DFT results

When Ga on the Pt site (next to 6 Cu and 6 Pt) in IrPt2Cu3 (space group P3m1) (Ga doping level: 12.5%) is calculated with r2SCAN, the DOS near EF (about ±0.4 eV) is 0.640 states/eV per atom, the spin polarisation of the electronic states near the Fermi level is -9.71 % and the maximum spin magnetic moment on a single atom is 0.572 μB. We ran PBEsol on a neutral Pt vacancy defect in PtSn4 (space group C2/c) (30-atom host supercell) and found that its DOS near EF (about ±0.4 eV) is 0.399 states/eV per atom. When P on the N site in Ti3CN2 (space group P-3m1) (P doping level: 25%) is calculated with LDA, the DOS near EF (about ±0.4 eV) is 0.414 states/eV per atom. When HfNbTa4Si12 (space group I222) is calculated with WC, the DOS near EF (about ±0.4 eV) is 0.283 states/eV per atom. When Ga on the Si site (next to 4 Si) in Si3C (space group P-4m2) ((001)-oriented, in-plane biaxial strain of +1.2%, 1 of 24 sites doped) is calculated with rev-vdW-DF2, the DOS near EF (about ±0.4 eV) is 0.164 states/eV per atom. When Ti2NbCo8Al (space group Pmm2) is calculated with PBE, the DOS near EF (about ±0.4 eV) is 1.358 states/eV per atom, the spin polarisation of the electronic states near the Fermi level is -9.96 % and the maximum spin magnetic moment on a single atom is 0.269 μB. We ran PBE on Sc on the Nb site in a sheet of NbWS4 (1 out of 6) and found that its DOS near EF (about ±0.4 eV) is 0.419 states/eV per atom. We ran PBEsol on Mg6CuSb (space group Amm2) and found that its DOS near EF (about ±0.4 eV) is 0.350 states/eV per atom. When a neutral Pt interstitial in PtCuAl3 (space group P3m1) (30-atom cell) is calculated with PBE, the DOS near EF (about ±0.4 eV) is 0.224 states/eV per atom. When C substituting for B in MoB4 (space group Immm) (1 in 20) is calculated with PBEsol, the DOS near EF (about ±0.4 eV) is 0.118 states/eV per atom. When a neutral Sb vacancy (next to 1 Al and 3 Ga) in Ga4AlAs2Sb3 (space group R3m) (30-atom cell) is calculated with PBEsol, the DOS near EF (about ±0.4 eV) is 0.165 states/eV per atom. When ThCoSn (space group P-62m) is calculated with r²SCAN+SOC, the DOS near EF (about ±0.4 eV) is 0.467 states/eV per atom. When C49 hafnium disilicide (space group Cmcm) is calculated with LAK, the DOS near EF (about ±0.4 eV) is 0.237 states/eV per atom. When MgAl3 (space group Cmmm) is calculated with PBEsol (remark: doubtful), the DOS near EF (about ±0.4 eV) is 0.357 states/eV per atom. We ran PBE on CaCd3 (space group Pm-3m) (remark: doubtful) and found that its DOS near EF (about ±0.4 eV) is 0.513 states/eV per atom. We ran PBEsol on ScGe2GaTe5 (space group P3m1) and found that its DOS near EF (about ±0.4 eV) is 0.371 states/eV per atom. We ran r2SCAN on HfZr2Ni3Al3 (space group Amm2) and found that its DOS near EF (about ±0.4 eV) is 0.468 states/eV per atom. We ran LDA on Sc2Pt3Si2 (space group Pbam) and found that its DOS near EF (about ±0.4 eV) is 0.243 states/eV per atom. When Sc3B5P8 (space group Pm) is calculated with r2SCAN, the DOS near EF (about ±0.4 eV) is 0.248 states/eV per atom. We ran PBEsol on V3CN2 (space group P-3m1) and found that its DOS near EF (about ±0.4 eV) is 0.729 states/eV per atom. When a neutral Cl vacancy defect in ZrBrCl (space group P4/nmm) (24-atom host supercell) is calculated with BLYP (remark: doubtful), the DOS near EF (about ±0.4 eV) is 1.050 states/eV per atom. When Zn substituting for Ti in B2 RuTi (space group Pm-3m) (6.25% Zn) is calculated with PBE, the DOS near EF (about ±0.4 eV) is 0.302 states/eV per atom. When a neutral Mo vacancy defect in NbMoSe2Te2 (space group P-6m2) (24-atom host supercell) is calculated with r2SCAN, the DOS near EF (about ±0.4 eV) is 0.631 states/eV per atom. When Ti on the Sc site in ScVC2 (space group R-3m) (Ti doping level: 25%) is calculated with r2SCAN, the DOS near EF (about ±0.4 eV) is 0.270 states/eV per atom. When Li2IrGa (space group F-43m) is calculated with PBEsol, the DOS near EF (about ±0.4 eV) is 0.286 states/eV per atom. When B on the C site in Si7C (space group P-4m2) (1 out of 4) is calculated with r2SCAN, the DOS near EF (about ±0.4 eV) is 0.115 states/eV per atom. When Nb on the Ta site in TaMoS4 (space group P-6m2) (1 out of 4) is calculated with PBE+D3(BJ), the DOS near EF (about ±0.4 eV) is 0.335 states/eV per atom. When Heusler TiFe2Sn (space group Fm-3m) is calculated with r2SCAN, the DOS near EF (about ±0.4 eV) is 0.147 states/eV per atom. We ran optB88-vdW on trinickel tetrasulfide (Ni3S4) (space group I41/amd) and found that its DOS near EF (about ±0.4 eV) is 0.627 states/eV per atom. When a neutral Ge vacancy defect (3-fold site) in SnSi4C3Ge2 (space group P3m1) (30-atom host supercell) is calculated with PBE, the DOS near EF (about ±0.4 eV) is 0.160 states/eV per atom. When InNa3O2 (space group Pmmm) is calculated with r2SCAN, the DOS near EF (about ±0.4 eV) is 0.233 states/eV per atom. We ran PBEsol on Mo2CuNiAl8 (space group P4/mmm) and found that its DOS near EF (about ±0.4 eV) is 0.197 states/eV per atom, its VRH shear modulus G is 69.42 GPa, its Young's modulus (Voigt–Reuss–Hill average) is 173.0 GPa, its highest zone-center phonon frequency of the computed cell is 426.0 cm-1 and its alloy formation enthalpy from the I4/mmm parent compounds MoCuAl4 and MoNiAl4 is -14.91 meV atom⁻¹.